F2 adsorbed on bare Cu2O(111), coverage 0.81 per nm², reacted: split into 2 × F (on Cu), 1 F-F bond opened | r²SCAN+rVV10 (remark: the gap nearly closes, so it's sensitive to the cell and method; distant slab atoms move, so it may depend on the cell's size; the surface is metastable, as it has a lower form) | nonlocal dispersion contribution to the adsorption energy -0.10 eV
hexafluorobutadiene adsorbed on bare bixbyite In2O3(111), intact molecule, surface coverage 0.56 nm^-2 | r²SCAN+rVV10 (remark: electrons probably enter the slab's conduction band, so it's sensitive to the cell and method; a lower structure may have been missed; a bond of the surface opens) | nonlocal dispersion contribution to the adsorption energy -0.52 eV
Cl2 adsorbed on clean Si(100)-(2×2), primitive cell, buckled dimers, coverage 0.85 per nm², reacted: split into 2 × Cl (on Si), 1 Cl-Cl bond opened | r²SCAN+rVV10 | nonlocal dispersion contribution to the adsorption energy -0.16 eV
SnCl4/W(110), clean surface, coverage 0.88 per nm², reacted: split into Sn (on W) and 4 × Cl (on W), 4 Sn-Cl bonds opened | r²SCAN+rVV10 | nonlocal dispersion contribution to the adsorption energy -0.95 eV
ClF3 adsorbed on bare Ge(100), with buckled dimers (p(2×2)), coverage 0.78 per nm², reacted: split into Cl (on Ge) and 3 × F (on Ge), 3 Cl-F bonds opened | r²SCAN+rVV10 | nonlocal dispersion contribution to the adsorption energy -0.15 eV
RuO4 adsorbed on bare Ta(110), coverage 0.81 per nm², reacted: split into RuO (on Ta) and 3 × O (on Ta), 3 Ru-O bonds opened | r²SCAN+rVV10 | nonlocal dispersion contribution to the adsorption energy -0.54 eV
SiH2/Ir(111), clean surface, coverage 0.98 per nm², reacted: split into SiH (on Ir) and H (on Ir), 1 Si-H bond opened | r²SCAN+rVV10 | nonlocal dispersion contribution to the adsorption energy -0.26 eV
MoOCl4 adsorbed on bare θ-TaN(0001), ending in Ta, coverage 1.12 per nm², reacted: split into MoCl2 (on Ta), O (on Ta) and 2 × Cl (on Ta), 1 Mo-O and 2 Mo-Cl bonds opened | r²SCAN+rVV10 (remark: the surface is metastable, as it has a lower form) | nonlocal dispersion contribution to the adsorption energy -0.98 eV